DFT results

Q: What does r²SCAN give for CaBeSi(10-10) in P63/mmc?
A: The surface energy σ is 1.11 J m-2.

Task: estimate the r2SCAN+rVV10 result for Pt3Tl in Pm-3m.
Answer: calculated density 19.82 g/cm^3, decomposition energy (negative if stable) 29 meV atom⁻¹, cohesion energy 5.25 eV/atom and Fermi-level density of states 0.83 per eV per atom

Task: estimate the HSE (25% exact exchange in Si, 33% in Ge) defect energies in mass action result for Ga-doped (10^20.18 cm⁻³) SiGe with x_Ge = 47% and a growth temperature of 900 °C.
Answer: log10 of the free hole concentration p in cm⁻³ 20.18, decimal logarithm of the solubility in atoms per cubic centimetre 20.24 and thermodynamic supersaturation -0.0334 eV

Task: estimate the r²SCAN result for TiAs in P63/mmc.
Answer: enthalpy of formation -1.06 eV/atom